Formula & System & Functional & Remark & Result \\
\hline
Cl substituting for Co at the coincidence interface of B20 CoSi(001) with Ru(0001) & substituting for Co 0.7 Å from the interface plane, one solute atom per 0.96 nm², matched at 5:15 surface cells, rotated by 11.6°, Ru strained by 2.5% and -1.4% & r2SCAN & not checked against measurements; an idealized interface, with no sites tried inside the Ru; r2SCAN probably overstates its magnetism; may not be fully relaxed; the host has moments that may be an artifact; the interface was relaxed in a higher electronic state & solute binding energy relative to a substitutional site in bulk CoSi, negative if bound -2.55 eV \\
substitutional P on the Co sublattice at the B20 CoSi(001)/Ta-terminated WC-type TaN(0001) coincidence interface & A = 1.54 nm² per solute, coincidence lattice of 8:21 surface meshes, azimuthal rotation 0°, TaN strained by -0.5% and -1.5% & PBEsol & not checked against measurements; an idealized interface, with no sites tried inside the TaN; a lower, rearranged form isn't counted; the interface was relaxed in a higher electronic state; the solute relaxes over 1 Å off that site & solute binding energy at the most stable site relative to a substitutional site in bulk CoSi, negative if bound -2.84 eV \\
Si-site P at the commensurate B20 CoSi(001)/TiN(111) heterointerface, N-terminated on the TiN side & solute occupying an Si site 0.8 Å from the interface plane, one per 1.15 nm², surface cells matched 6:15, rotated by 0°, TiN strained 1.5% and -2.4% & r2SCAN & not checked against measurements; an idealized interface, with no sites tried inside the TiN; r2SCAN probably overstates its magnetism; may not be fully relaxed; the host has moments that may be an artifact; the interface was relaxed in a higher electronic state & solute binding energy relative to a substitutional site in bulk CoSi, negative if bound -0.32 eV \\